{"formula": "WMnFeZn", "sg": "F-43m", "xc": "WC", "net magnetic moment μ [μB per atom]": 0.2}
{"formula": "VAu2Ag6", "sg": "C2/m", "xc": "r2SCAN", "remark": "not the ground state", "net magnetic moment μ [μB per atom]": 0.3}
{"formula": "CrFBr2", "sg": "Immm", "xc": "rev-vdW-DF2", "net magnetic moment μ [μB per atom]": 0.8}
{"formula": "MnTe2", "sg": "Cmce", "xc": "rev-vdW-DF2", "net magnetic moment μ [μB per atom]": 0.9}